Simulation summary

reaction Ru(C6H6)(tmm)* → Ru(cyclo[CCHCHCHCHCH])(tmm)* + H* on Ru(0001) precovered with 10.1 O per nm², 1.59 nm² cell, tmm: trimethylenemethane by r²SCAN+rVV10//rev-vdW-DF2 (remark: the same calculation in rev-vdW-DF2 missed its lab check on clean surfaces' barriers; any barrier to entering the layer is left out) → energy of the activated complex relative to the reactant in the gas phase -0.38 eV
surface reaction Zn(C2H5)2(ads) → Zn(C2H5)(ads) + C2H5(ads) on Rh(111) at an initial C2H5 coverage of 5.0 nm⁻², A = 1.01 nm² by rev-vdW-DF2 (remark: this method missed its lab check on clean surfaces' barriers; the saddle has no imaginary mode on a rigid slab; getting through the layer probably has a higher barrier; the saddle is mainly another motion than the bond's breaking) → energy of the activated complex relative to the reactant in the gas phase -0.39 eV